Calculated properties

optB88-vdW//rev-vdW-DF2 run on MoO2Cl2* → MoO2Cl* + Cl* on Mo3Si(110), Si-terminated, 7.4 CH3 nm⁻² precoverage, 1.35 nm² cell (remark: the same calculation in rev-vdW-DF2 missed its lab check on clean surfaces' barriers; the layer has a lower arrangement that the search missed; the saddle has no imaginary mode on a rigid slab; the surface itself rearranges; the layer rearranges into a higher form than its reference, and a lower one may exist) finished: saddle-point energy with respect to the gaseous reactant = -0.53 eV, change in transition-state energy from the clean surface, with both energies relative to the gas = 2.11 eV
ωB97M-V/SMD//B3LYP-D4 run on third transition state in the aqueous cleavage of the Si-O bond of SiF3-OH by H3PO4 with H3O⁺, 3 further explicit waters, etchant at 1 mol/L, its parts already together, associative path; at this point: Si-O breaks and H transfer finished: WBI(Si–O_leaving) = 0.18, net atomic charge of the silicon centre from intrinsic atomic orbitals = 2.10 e, partial charge on the leaving oxygen from intrinsic atomic orbital analysis = -0.70 e
HISS run on interstitial H near the Si(001)/HfO2 interface, 0.2 Å into the Si from interface 1, the upper (001) face of Si against HfO2, bonded to 1 O at charge +1, bonded to 2 Hf at charge -1 (remark: one site in one model; one charge is only metastable; its rebonding leaves an atom further out short of a bond; its depth differs with its charge; the same calculation in HSE06 missed its lab check) finished: ε(+1/0) − E_VBM, Si = 2.97 eV
r2SCAN+rVV10//rev-vdW-DF2 run on surface reaction SiH4* + F* ⟶ SiH3* + HF* over Si-terminated TaSi2(10-12) with 15.7 nm⁻² of preadsorbed F, 1.53 nm² cell (remark: the same calculation in rev-vdW-DF2 missed its lab check on clean surfaces' barriers; the surface itself rearranges; the layer rearranges into a lower form than its reference; an adsorbed state may be short-lived; it may split as it lands; the layer rearranges into a higher form than its reference, and a lower one may exist; the layer has a lower arrangement that the search missed; the search may have missed a lower arrangement of the layer; may include a further rebuilding of the surface; a lower path, on which other bonds change too, may exist) finished: activation barrier with respect to the separately adsorbed reactants = 3.29 eV
DFT (PBEsol) run on h-BN-like ZnO with 12.5% Sc and 6.25% compensating vacancies on the cation sublattice, constrained to be planar, stress-free, one quasi-random Zn39Sc6O48 cell finished: lattice parameter a = 3.425 Å, c-axis lattice parameter = 4.513 Å
DFT (r2SCAN) run on a-In-Ga-O (cation ratio In:Ga = 3:1), In atom (bonded to 5 O; 3.71 Å from the defect) at interstitial H (charge -1; as H on metal; nearest metals In at 1.8 Å, In at 2.1 Å, In at 2.8 Å, In at 2.9 Å and In at 3.5 Å) (remark: such values missed their lab check, which had only other elements; a learned potential made the glass; usually not the lowest form at this charge) finished: quadrupole coupling constant C_Q of ¹¹⁵In = -115 MHz, η_Q = 0.38
DFT (r2SCAN) run on amorphous In-Ga-Zn oxide (In:Ga:Zn = 5:1:3), Zn atom (bonded to 4 O; 3.46 Å from the defect) at interstitial H (charge -1; as a hydroxyl; nearest metals Zn at 2.6 Å, Zn at 2.6 Å, In at 2.6 Å, In at 2.6 Å and Ga at 2.7 Å) (remark: such values missed their lab check; a learned potential made the glass; metals trap two of the electrons, and in HSE06 such forms are almost never as stable as charge +1; includes a lasting rearrangement of the glass) finished: ⁶⁷Zn quadrupole coupling constant (C_Q) = -12.2 MHz, η_Q = 0.82
HSE06 on r2SCAN geometries run on a-In-Ga-O (cation ratio In:Ga = 1:1), O atom (bonded to 2 In and 1 Ga; 3.29 Å from the defect) at an O vacancy holding one H (charge +1; as H on metal; the missing O was bonded to 3 In and 1 Ga; nearest metals Ga at 1.9 Å, In at 2.3 Å, In at 2.6 Å, In at 2.7 Å and Ga at 3.6 Å) (remark: such values missed their lab check; a learned potential made the glass) finished: ¹⁷O QCC (C_Q) = 1.93 MHz
HISS run on V_O–H complex near the a-SiO2/a-InGaZnO4 interface, 3.1 Å into the amorphous InGaZnO4 from interface 2 (remark: one site in one model; the glass itself may hold the carrier; the passivant doesn't stay bonded at the defect; an unsure charge correction; its depth differs with its charge; the same calculation in HSE06 missed its lab check) finished: (+3/+1) charge transition level above the VBM of amorphous InGaZnO4 = 2.71 eV
rev-vdW-DF2 run on the reaction NiI* → Ni* + I* on Al-terminated NiAl(100) (remark: this method puts whole depositions too far uphill) finished: energy of reaction with all species adsorbed separately = 0.11 eV
LAK on r2SCAN geometries run on amorphous In-Ga-Zn oxide (In:Ga:Zn = 3:1:1), Ga atom (bonded to 4 O; 2.55 Å from the defect) at interstitial H (charge -1; as a hydroxyl; nearest metals Ga at 2.5 Å, In at 2.6 Å, In at 2.7 Å, Zn at 2.8 Å and In at 2.8 Å) (remark: such values missed their lab check; a learned potential made the glass; it may ionize in a larger cell; metals trap two of the electrons, and in HSE06 such forms are almost never as stable as charge +1) finished: ⁷¹Ga C_Q = -22.8 MHz
DFT (r2SCAN) run on amorphous In-Ga-Zn oxide (In:Ga:Zn = 1:2:1), Zn atom (bonded to 3 O; to 4 O without the defect; 2.33 Å from the defect) at an O vacancy holding one H (charge +1; as H on metal; the missing O was bonded to 1 In, 1 Ga and 1 Zn; nearest metals Ga at 1.8 Å, Zn at 2.3 Å, In at 2.6 Å, Ga at 3.2 Å and Zn at 3.3 Å) (remark: such values missed their lab check; a learned potential made the glass) finished: ⁶⁷Zn quadrupole coupling constant (C_Q) = 45.7 MHz, η_Q = 0.59